{"compound": "HfPtAl", "space_group": "P-62m", "system": "r2SCAN structure", "method": "r2SCAN + SOC", "ballistic conductance per area (across the (0001) plane) [×10¹⁵ S/m²]": 0.617, "ballistic conductance per area (across the (10-10) plane) [×10¹⁵ S/m²]": 0.280, "ballistic conductance per area (across the (11-20) plane) [×10¹⁵ S/m²]": 0.275, "ballistic conductance per area (across the (10-11) plane) [×10¹⁵ S/m²]": 0.550}
{"compound": "Ca2In", "space_group": "Pnma", "system": "r2SCAN structure, axes b < a < c", "method": "HSE", "ballistic conductance per area (across the (111) plane) [×10¹⁵ S/m²]": 0.182}
{"compound": "Y3Ir", "space_group": "Pnma", "system": "r²SCAN meta-GGA geometry, axes labelled b, a, c from longest to shortest", "method": "r2SCAN + SOC", "ballistic conductance per area (across the (111) plane) [×10¹⁵ S/m²]": 0.109}
{"compound": "Sc2Ir5SiB2", "space_group": "P4/mbm", "system": "cell and coordinates from the r²SCAN meta-GGA", "method": "HSE", "ballistic conductance per area (across the (001) plane) [×10¹⁵ S/m²]": 0.557, "ballistic conductance per area (across the (100) plane) [×10¹⁵ S/m²]": 0.163, "ballistic conductance per area (across the (110) plane) [×10¹⁵ S/m²]": 0.165, "ballistic conductance per area (across the (101) plane) [×10¹⁵ S/m²]": 0.528, "ballistic conductance per area (across the (111) plane) [×10¹⁵ S/m²]": 0.503}
{"compound": "K", "space_group": "Cmcm", "system": "structure optimized with r2SCAN, axes chosen so that c > b > a", "method": "GGA-PBEsol", "remark": "in the main functional it relaxed into a higher symmetry", "ballistic conductance per area (across the (111) plane) [×10¹⁵ S/m²]": 0.326}
{"compound": "La3HfBi5", "space_group": "P63/mcm", "system": "r2SCAN structure", "method": "GGA-PBEsol", "remark": "without dispersion, so weakly bound layers or chains may lie too far apart", "ballistic conductance per area (across the (0001) plane) [×10¹⁵ S/m²]": 0.273, "ballistic conductance per area (across the (10-10) plane) [×10¹⁵ S/m²]": 0.106, "ballistic conductance per area (across the (11-20) plane) [×10¹⁵ S/m²]": 0.107, "ballistic conductance per area (across the (10-11) plane) [×10¹⁵ S/m²]": 0.238}
{"compound": "Heusler ScCu2Ga", "space_group": "Fm-3m", "system": "cell and coordinates from the r²SCAN meta-GGA", "method": "GGA-PBEsol", "ballistic conductance per area (across the (001) plane) [×10¹⁵ S/m²]": 0.570, "ballistic conductance per area (across the (110) plane) [×10¹⁵ S/m²]": 0.580, "ballistic conductance per area (across the (111) plane) [×10¹⁵ S/m²]": 0.616}
{"compound": "TaNi2Te2", "space_group": "Pnma", "system": "r2SCAN cell and atomic positions, with c > a > b", "method": "LAK", "remark": "without dispersion, so weakly bound layers or chains may lie too far apart", "ballistic conductance per area (across the (111) plane) [×10¹⁵ S/m²]": 0.403}